{"formula": "the reaction IrO(chd)* → Ir(chd)* + O* on Ir(211)", "case": "chd: 1,3-cyclohexadiene", "xc": "harmonic transition-state theory on r²SCAN+rVV10//rev-vdW-DF2", "remark": "the same calculation in rev-vdW-DF2 missed its lab check on barriers; an adsorbate's ring lies on the surface, and has nearly left its metal; the saddle has no imaginary mode on a rigid slab", "log10 of the forward rate constant in s⁻¹ (200 °C)": 8.9, "log10 of the forward rate constant in s⁻¹ (300 °C)": 9.5, "log10 of the forward rate constant in s⁻¹ (400 °C)": 10.0}